DFT results

- La3Ag3In (space group P-1), Au substituting for Ag (next to 1 Ag, 1 In and 7 La), 1 in 12: SevenNet-0 (machine-learned potential) substitution energy -1.13 eV
- YMnAl3 (space group Pm-3m): r2SCAN meta-GGA lattice constant a 4.516 Å, density 4.052 g/cm³, mean distance to the nearest neighbour 2.445 Å, mean distance from Y to its 12 nearest neighbours 3.194 Å
- BaSrSi(100) slab (space group Pnma), t_film = 8.4 Å: r²SCAN+SOC ionization energy 1.92 eV
- PtBiSe (space group P213), W-on-Bi substitution, 1 out of 8: r²SCAN-L (remark: doubtful: it includes the strain energy of another functional's geometry) substitution energy 2.48 eV
- Ba2SnTe3 (space group P-3m1), neutral Te vacancy (next to 6 Ba), 24-atom cell, from the pure elements: r2SCAN meta-GGA formation energy 4.54 eV
- MgSb2F8, freestanding sheet: N12 theoretical widest gap near the Fermi level 5.295 eV, theoretical gap between filled and empty levels 5.295 eV
- La2WN4 (space group Fddd), (001) surface, 16.4 Å film: DFT (PBEsol) surface energy 0.98 J/m2
- L21 TiCu2Al, In-on-Al substitution, 1 out of 8: vdW-DF2 (remark: doubtful: it includes the strain energy of another functional's geometry) substitution energy 1.39 eV
- SrCa3Mg4 (space group P4/mmm): HSE12s density of states within about 0.4 eV of the Fermi level 0.757 states/eV per atom
- Ba2Sr3Nb4O15 (space group P3m1): N12 (remark: doubtful) hole mass (harmonic mean over directions) 1.705 m_e
- ordered Hg0.2Zn0.8S0.2Te0.8(11-20) slab (space group R3m), t_film = 6.4 Å: HISS+SOC ionization energy 5.91 eV
- Sb4Te3 (space group C2/m), Mn-on-Sb substitution (site 4 of 4), 1 out of 24: DFT-LDA (remark: doubtful: it includes the strain energy of another functional's geometry) substitution energy 0.91 eV
- K2CaBr4, (100)-oriented slab, approximately 12 Å thick, indexed in the ordered unit cell, with I on the outermost Br sites: DFT-LDA ionization energy 6.03 eV
- Pt5NiCu6 (space group Immm): HSE06 hybrid DFT theoretical band gap 0.00 eV
- RuAl6 (space group Cmcm), Fe substituting for Ru, 1 in 4: HSE06 hybrid DFT substitution energy 2.75 eV
- HfPt6Al (space group P4/mmm): HSE06 hybrid DFT density of states within about 0.4 eV of the Fermi level 0.389 states/eV per atom
- Ta2W, (001)-oriented slab, ~10 Å thick: r2SCAN meta-GGA density of states within about 0.2 eV of the Fermi level 0.651 states/eV per atom
- cubic Laves phase LaAl2, neutral interstitial N, Al-rich environment, 24 atoms per supercell: r2SCAN meta-GGA (remark: doubtful) formation energy -0.96 eV
- CrIr3 (space group Pm-3m), Au-on-Ir substitution, 1 out of 24: BEEF-vdW (remark: doubtful) net spin moment of the cell 10.93 μB
- Hf2PtPb (space group P4/mmm): PET-OMat-S (machine-learned potential) elastic Debye temperature 158.5 K
- NiGa2O4 (space group Imma), F substituting for O (next to 3 Ga and 1 Ni), 1 in 16: WC (remark: not the ground state; doubtful: the moment doesn't fit the electron count, so bands are partly filled on this k-mesh) net spin moment of the cell 7.292 μB, largest spin moment on one atom 1.495 μB
- Ba2CuO2F2 (space group I4/mmm), neutral F vacancy, 35-atom supercell: r2SCAN meta-GGA density of states within about 0.4 eV of the Fermi level 0.093 states/eV per atom
- δ-AuSn, vanadium-on-Au substitution, 1 out of 16: r2SCAN meta-GGA substitution energy 0.66 eV
- YRhPdIn (space group F-43m), Ir-on-Rh substitution, 1 out of 8: PET-OMat-S (machine-learned potential) substitution energy 0.30 eV
- Co6Cu (space group C2/m): MACE-MPA-0 (machine-learned potential) formation energy 0.06 eV/atom
- K2HgSnSe4 (space group I-42m): HSE06 hybrid DFT theoretical band gap 2.43 eV; vs observed: K2HgSnSe4 (tetragonal): band gap 2.01 eV
- Sr2FeNiO6 (space group Fm-3m), neutral Ni vacancy, 40-atom supercell: r2SCAN meta-GGA density of states within about 0.4 eV of the Fermi level 0.546 states/eV per atom, net spin moment of the cell 18.12 μB, largest spin moment on one atom 2.903 μB
- MgAl2O4 (space group Cmcm), Ta substituting for Mg, 1 in 10: LDA+U net spin moment of the cell 1 μB, largest spin moment on one atom 0.658 μB
- KNaCu2Te2 (space group P-3m1): DFT (PBEsol) formation energy -0.50 eV/atom
- K2MgGeSe4(001) slab (space group I-42m), t_film = 10.0 Å: WC electron affinity 4.42 eV
- Ca6Sn2NS (space group Fm-3m), In substituting for Sn, 1 in 8: r²SCAN+rVV10 (remark: doubtful: it includes the strain energy of another functional's geometry) substitution energy 1.03 eV
- 2H-CuAlO2 (space group P63/mmc), (10-10) surface, 4.9 Å film: DFT (PBEsol) electron affinity 3.40 eV